Computed values

Formula	System	Functional	Remark	Result
gas-phase reaction SnMe2(NMe2)2 → SnMe(NMe2)2 + Me	-	a collision-limit estimate on CCSD(T)//PBE0-D3(BJ)	not checked against measurements	log10 of an upper bound on the high-pressure rate constant in s⁻¹ at 200 °C -11.8; log10 of an upper bound on the high-pressure rate constant in s⁻¹ at 300 °C -6.5; log10 of an upper bound on the high-pressure rate constant in s⁻¹ at 400 °C -2.8
Si(100)-(2×1), with one H on each dimer atom	etch step H2O2(g) → H2O (near the surface, with no covalent bond to it) + O (on the site's own Si and its neighbour Ge), with the surface's Si-Ge (the named bond) parted (the first reaction of H2O2 near the Si-Ge dimer bond of (*Ge)2(*GeH)SiH; Ge in place of three of the site's Si neighbours), 1.18 nm² cell	HSE06-D3(BJ)//r²SCAN+rVV10 with a ωB97M-V cluster correction	r2SCAN+rVV10 missed its lab check on barriers; another bond may react more easily	energy barrier from the adsorbed state 1.29 eV; TS energy relative to separated reactants 1.07 eV; reverse reaction barrier 5.85 eV; overall barrier (largest rise from any state to a later one) 1.29 eV